Simulation summary

D019 WIr3; HSE06; density of states N(E) averaged over approximately E_F ± 0.4 eV: 0.409 states/eV per atom